Simulation summary

r²SCAN gives cubic HfFe5 (F-43m) a magnetic moment of 1.95 Bohr magnetons per atom.
TASK predicts that orthorhombic H4CuO2Cl2 (Pmna) (pressure: 2.5 GPa) has a magnetic moment of 0.11 Bohr magnetons per atom.
PBEsol gives cubic CoIrAl (F-43m) (120° spiral magnetic order) a magnetic moment of 0.00 Bohr magnetons per atom.
HSE06 gives tetragonal Mn5Pt4Au (P4/mmm) (magnetic moments reversed on every other (110) plane) a magnetic moment of 0.00 Bohr magnetons per atom.